Calculated properties

r2SCAN + T-matrix and Boltzmann transport gives Co$_\text{C}$ in 4H-silicon carbide (4H polytype, quasi-cubic (k) C site, charge +1, Co relaxed off the site, like an interstitial beside a vacancy, no free-carrier scattering, 1e20 defects/cm³, 300 K, relaxation-time approximation) (remark: this method missed its lab check on dopants that give free carriers; the defect's scattering is probably a little low) a frequency below which phonons carry 50% of the heat of 2.4 THz and a MFP at the 50% point of the phonon thermal conductivity accumulation function of 920 nm.
scalar-relativistic r2SCAN predicts that a single gas-phase pair of neutral N and Re atoms (lowest electronic state found, the interaction energy over the bare nuclei's repulsion) (remark: not checked against measurements) has a screening function φ(0.2 Å) of 0.218, a screening function φ(0.25 Å) of 0.167, a screening function φ(0.3 Å) of 0.130, a screening function φ(0.35 Å) of 0.102, a screening function φ(0.4 Å) of 0.0803 and a screening function φ(0.45 Å) of 0.0640.